{"compound": "Ga2ScAlO6", "space_group": "R3", "system": "R3 order with 12% unlike pairs", "method": "r2SCAN meta-GGA", "remark": "doubtful: it includes the strain energy of another functional's geometry", "relative energy taking the R3 atomic ordering with 75% unlike-species pairs as zero [meV per atom]": 5.087}